Calculated properties

With PBEsol, we obtain for YInAl2 in P4/mmm a calculated band gap of 0.00 eV.

With PBEsol+DMFT, we obtain for the (110) surface of NbMnIrAl in F-43m (4.3 Å film) a calculated band gap of 0.00 eV.

Calculations on Hf2N2Se in Immm with HSE06 yield a calculated band gap of 2.93 eV.

Calculations on the Ba2SrIn2As4 (010) surface in C2/m (4.3 Å thick film) with PBEsol (remark: doubtful: the gap is so narrow that the bands may be crossed or inverted) yield a calculated band gap of 0.12 eV.

Calculations on Fe2Pd7 in Fmmm with r2SCAN yield a calculated band gap of 0.00 eV.

Calculations on the Cs4CrTe4 (110) surface in I-42m (5.3 Å thick film) with r2SCAN yield a calculated band gap of 0.56 eV.

With HSE06, we obtain for a (010)-oriented film of LaPTe (approximately 8 Å thick, indexed in the ordered unit cell, with Se on the outermost Te sites) a calculated band gap of 0.41 eV.

With optPBE-vdW, we obtain for TiRh3 in Pm-3m a calculated band gap of 0.00 eV. Measurements on it find a band gap of 0 eV (a metal, no gap).

Calculations on Al12Co2Ni in C2/m with r2SCAN yield a calculated band gap of 0.00 eV.

Calculations on the BaPbHgO2Br2 (010) surface in Cm (8.2 Å thick film) with HISS+SOC yield a calculated band gap of 4.13 eV.

Calculations on Cd2ZnS2Te in Imm2 with HSE12+SOC yield a calculated band gap of 1.58 eV.

Calculations on Ca4Zn2Al in R-3m with HSE06 yield a calculated band gap of 0.00 eV.

With r2SCAN, we obtain for the Ta3V2Mo3 (010) surface in Immm (11.2 Å thick film) a calculated band gap of 0.00 eV.

Calculations on the (110) surface of CdSiSb2 in I-42d (9.0 Å film) with r2SCAN yield a calculated band gap of 0.42 eV.

Calculations on CoPS (cobalt phosphosulfide) in Pmn21 with r²SCAN+rVV10 yield a calculated band gap of 0.38 eV. As measured, CoPS (pyrite-type derivative, tetragonal) has a band gap of 0.4 eV (298 K).

With HSE06, we obtain for Mn3SnN in Cmcm (remark: doubtful: it relaxed to a cell whose proportions differ from the given one's by over 8%) a calculated band gap of 0.00 eV.

Calculations on Pd8AgGa2 in C2/m with HSE06 yield a calculated band gap of 0.00 eV.

With r2SCAN, we obtain for Cd2HgS3 in Cmc21 a calculated band gap of 1.01 eV.

Calculations on Mg2ZnHgSi4As8 in Pm with SCAN0 yield a calculated band gap of 0.49 eV.

With rVV10, we obtain for Na2LaReN4 in C2 a calculated band gap of 1.79 eV.

Calculations on Nb3VS12 in P1 with r²SCAN+D3(BJ) yield a calculated band gap of 0.29 eV.

With HSE06, we obtain for ZrSe in P4/nmm a calculated band gap of 0.00 eV.

Calculations on TiVMoCo in F-43m with LDA yield a calculated band gap of 0.00 eV.

With WC, we obtain for the TiVMo2N4 (11-20) surface in P-6m2 (5.6 Å thick film) a calculated band gap of 0.00 eV.